## monoclinic Nb2W2CN3 (Pm), neutral interstitial hydrogen atom (H_i), 24-atom host supercell, chemical potentials taken from the elemental phases
PET-MAD-S 1.6 (machine-learned potential) results
formation energy: 0.86 eV

## PtPdSi2 (Pmc21)
PBE results
density of states within about 0.2 eV of the Fermi level: 0.255 states/eV per atom

## trigonal ordered Ge0.5SiSn0.5C (P3m1), (11-20) surface plane, film thickness 3.5 Å
PBEsol results
remark: doubtful: it includes the strain energy of another functional's geometry
surface energy: 0.79 J/m2

## monoclinic BaAu2PbO4 (C2/m)
PW91 results
remark: doubtful
density of states within about 0.2 eV of the Fermi level: 0.190 states/eV per atom